Calculated properties

When Mg1 Mo2 O4 in No. 227 is calculated with r2SCAN+U, the lowest optical vibration at Γ is 128 cm⁻¹.

We ran r2SCAN meta-GGA on KBaTa2O6 in Fm-3m and found that its root-mean-square Fermi velocity is 6.71 10⁵ m/s, its plasma frequency along a is 3.97 eV, its plasma frequency along b is 3.97 eV and its plasma frequency along c is 3.97 eV.

We ran r2SCAN meta-GGA on C1 Re2 in No. 160 and found that its density is 18.38 g/cm³, its energy above competing phases is 135 meV/atom, its cohesive energy is 7.52 eV/atom and its states at Fermi level is 0.35 per eV per atom.

We ran r2SCAN meta-GGA on AgReF6 in R-3 and found that its density is 5.49 g/cm³, its energy above competing phases is -21 meV/atom and its cohesive energy is 4.05 eV/atom.